Simulation summary

triclinic C20H28N4NiO14(001) surface [P-1, triclinic], H-terminated, with H (out of CHO), HN (out of H2N), H (out of H2N), C, CO (out of CHO), H, H and C beneath by r2SCAN+rVV10 → half the trace of the surface stress tensor (tensile positive) 0.2 N/m
trigonal BiRu2O6(10-11) surface [P-31m, trigonal], O-terminated, with O and Ru beneath by r²SCAN → half the trace of the surface stress tensor (tensile positive) 0.0 N/m